Computed values

formula; space group; system; theory; remark; result; observed
TiReS2Se2; -; two-dimensional crystal; DFT-PBE; -; "average distance from each atom to its closest neighbor 2.434 angstrom; separation of the outermost nuclei along the surface normal 3.394 angstrom; length of lattice vector a 3.274 angstrom; b lattice parameter 5.748 angstrom; avg. NN distance at the Ti site (6 neighbors) 2.494 angstrom"; -
Pb4Zn4S3Te5; P3m1, trigonal; -; DFT-PBEsol; -; heat of formation -0.30 eV per atom; -
magnesium chromate (MgCrO4); I41/amd, tetragonal; -; DFT-PBEsol; doubtful: the cell is unstable against strain in DFT; "C11 178.0 GPa; C12 72.68 GPa; C13 76.14 GPa; C33 168.7 GPa; C44 -70.02 GPa"; -
orthorhombic lithium indium diselenide; -; -3% isotropic strain within the (010) plane; HSE06@PBE; -; calculated electronic band gap 2.55 eV; unstrained LiInSe2 (Pna21): band gap 2.85 eV
Ni6AuCu2Sn3; P-3m1, trigonal; +2% isotropic strain within the (0001) plane; DFT-PBE; -; DOS within ~0.4 eV of EF 0.556 states/eV per atom; -
β-quartz silica; -; -; MACE-MPA-0+D3(BJ) (machine-learned potential); -; energy relative to the Imma phase -28.59 meV per atom; -
AgPdSi2; Cmcm, orthorhombic; -; optB88-vdW; -; DOS within ~0.2 eV of EF 0.399 states/eV per atom; -
PbRuO4; Cmmm, orthorhombic; under 12 GPa; DFT-PBE; -; net spin moment 0.00 μ_B/atom; -
CsY2CAs; P4mm, tetragonal; +1% isotropic strain within the (001) plane; PET-MAD-S 1.6 (machine-learned potential); -; "elastic strain energy 2.195 meV per atom; average in-plane normal stress (+ tensile, − compressive) 0.998 GPa"; -
SnSi5C2Ge4; Pm, monoclinic; -; WC; doubtful: it includes the strain energy of another functional's geometry; heat of formation 0.25 eV per atom; -
hexagonal InGaO3; -; -; DFT-PBE; -; hole conductivity effective mass (directional harmonic mean) 1.598 m₀; -
wurtzite gallium phosphide; P63mc, hexagonal; -; CHGNet 0.3.0 (machine-learned potential); -; lowest optical-branch frequency at the BZ center (negative for an imaginary mode) 57.19 cm^-1; -
Cd3Hg2S3Se2; R3m, rhombohedral; -; DFT-PBE; -; "length of lattice vector a 4.285 angstrom; cell parameter along the c axis 52.49 angstrom; crystallographic density Dx 5.924 g/cm3; average distance from each atom to its closest neighbor 2.599 angstrom; shortest S nearest-neighbour distance 2.565 angstrom; longest center-to-vertex distance in the S coordination polyhedron 2.609 angstrom"; -
W2S3Se; Cm; -1% uniaxial strain along [010]; GFN1-xTB (tight binding); -; average volume per atom 17.2 A^3/atom; -
InGaNAs; P3m1; +1.2% uniaxial strain along [11-20]; DFT-PBEsol; -; calculated electronic band gap 0.00 eV; -
YScV2O6; P-3m1, trigonal; ferromagnetic order; DFT-PBE; -; "length of lattice vector a 3.363 angstrom; cell parameter along the c axis 12.25 angstrom; crystallographic density Dx 4.590 g/cm3; average distance from each atom to its closest neighbor 2.023 angstrom"; -